Calculated properties

compound, space group, case, theory, ⁷Li isotropic hyperfine coupling constant [MHz], anisotropic ⁷Li hyperfine constant b (A∥ = a + 2b) [MHz], e²qQ/h for ⁷Li [MHz], net spin within the atom's Voronoi cell [electrons]
wurtzite AlN, #186, "hydrogen–lithium complex (Hᵢ–Li_Al), charge 0, spin 1/2, about Cs symmetry, nucleus: Li with 1 H at 1.83 Å, 4 N at 1.88 to 2.26 Å and 3 Al at 2.50 to 2.62 Å, part of the defect, 2.1 Å from the atom with the most spin", r²SCAN on HSE06 geometries, -6.88, 3.87, 0.41, 0.033